First-principles data

Mg2Ti3SnO10 (Cm); SevenNet-l3i5 (machine-learned potential); volume per atom 12.2 A^3/atom
Nb2Mo3 (C2/m), (100) surface, 13.0 Å film; r²SCAN+SOC (remark: doubtful: it includes the strain energy of another functional's geometry); specific surface energy 3.11 J/m2
ordered Hf0.5Ti0.5Si2 (F222, orthorhombic), Zr atom occupying a Hf lattice site (Zr_Hf), sublattice concentration 1/6; r2SCAN (remark: doubtful: it includes the strain energy of another functional's geometry); energy of substitution -0.05 eV
hexagonal molybdenum phosphide(11-20), 4.8 Å thick; PBEsol; workfunction 4.76 eV
TiP-type ZrAs (P63/mmc), neutral As-on-Zr antisite, 32-atom cell; r2SCAN; electronic DOS in a window of about ±0.4 eV centered on the Fermi energy 0.359 states/eV per atom
B20 AuBe(001), 11.6 Å thick; PBEsol+D3(BJ); electronic DOS in a window of about ±0.2 eV centered on the Fermi energy 0.197 states/eV per atom
W2GeSi3, (010) film, about 12 Å thick ({110} on the underlying tetragonal axes), with Hf for the outermost Ge; PBEsol; calculated energy band gap 0.00 eV
AlBN2 (R3m), (11-20) surface, 4.3 Å film; PBE; E_vac − E_CBM 3.74 eV
InGaO3 II(10-10), 11.4 Å thick; PBE; E_vac − E_CBM 4.65 eV
ordered Sn0.5Si0.5O2(010) (Cmmm, orthorhombic), 9.8 Å thick; PBE+D3(BJ); IP 6.86 eV
Na3Ta2NbO9 (P-3m1); HSE06@PBE; calculated energy band gap 3.84 eV
NbW3S8 (Pmm2, orthorhombic), neutral Li interstitial defect (Li_i), 24 atoms/cell; r²SCAN+D3(BJ)-ATM+SOC; electronic DOS in a window of about ±0.4 eV centered on the Fermi energy 0.124 states/eV per atom
GaBSb2(11-20) (R3m, rhombohedral), 6.0 Å thick; PBEsol; mean distance to the closest neighbouring atom 2.233 angstrom; distance between the top and bottom atomic planes of the slab 4.710 angstrom; shortest interatomic distance d_min 1.734 angstrom
ordered CdS0.4Se0.4Te0.2 (I-4m2, tetragonal), neutral Cd vacancy (V_Cd) (next to 4 S), pure-element reservoirs, 30-atom supercell; PBE (remark: doubtful: it includes the strain energy of another functional's geometry); defect formation enthalpy ΔH_f 3.46 eV
AuCuSn2(010) (Imm2, orthorhombic), 15.7 Å thick; BLYP; workfunction 4.20 eV
ordered ZnS0.5Se0.5(010) (Cm, monoclinic), 3.9 Å thick; PBEsol; mean distance to the closest neighbouring atom 2.275 angstrom; distance between the top and bottom atomic planes of the slab 2.587 angstrom; shortest interatomic distance d_min 2.236 angstrom
ordered W0.5Mo0.5Si2(100) (C2/m, monoclinic), 7.9 Å thick; PBEsol; electronic DOS in a window of about ±0.2 eV centered on the Fermi energy 0.557 states/eV per atom
sodium antimonite (NaSbO2) (C2/c, monoclinic), (001) surface, 4.4 Å thick; r2SCAN; specific surface energy 0.40 J/m2
Hf2TaC3 (Immm), (010) surface, 9.1 Å film; r2SCAN; workfunction 3.55 eV
BiSbSeTe2 (C2/m, monoclinic); MACE-MPA-0+D3(BJ) (machine-learned potential); G_H 17.85 GPa; Young's modulus E in the Hill approximation 45.51 GPa
Nb4CNS2(11-20) (P-3m1, trigonal), 5.0 Å thick; PBE; calculated energy band gap 0.00 eV
CuZnO2 (P3m1), N substituting for O (site 2 of 6), 1 in 18; r2SCAN; electronic DOS in a window of about ±0.4 eV centered on the Fermi energy 0.746 states/eV per atom
TiNbSi4(110) (F222, orthorhombic), 4.1 Å thick; PBEsol; specific surface energy 2.32 J/m2
YNi, film with its surfaces parallel to the (001) planes, thickness ≈ 11 Å, Al substituted for the outermost Ni; PBE; calculated energy band gap 0.00 eV